{"compound": "orthorhombic Na2Si2Se5", "space_group": "Cmcm", "system": "-2.25% (100) biaxial strain", "method": "DFT (PBEsol)", "remark": "doubtful", "effective mass of electrons [m₀]": 0.71}
{"compound": "orthorhombic W2CoPt", "space_group": "Pmm2", "system": "at 2 GPa", "method": "r2SCAN meta-GGA", "first-shell Co bond distance (max.) [angstrom]": 2.803, "(V − V0)/V0 [%]": -0.640}
{"compound": "LiCu2", "space_group": "P-3m1", "method": "PET-OMat-S (machine-learned potential)", "softest optical mode frequency at q = 0 (negative if unstable) [cm-1]": 80.82}
{"compound": "trigonal ordered In0.5Ga0.5N", "space_group": "P3m1", "system": "ε_biax = +1.5% in the (0001) plane, all other strains zero", "method": "DFT-LDA", "average nearest-neighbor distance ⟨dNN⟩ [angstrom]": 1.994, "smallest first-neighbour distance of indium [angstrom]": 2.104, "first-shell In bond distance (max.) [angstrom]": 2.169}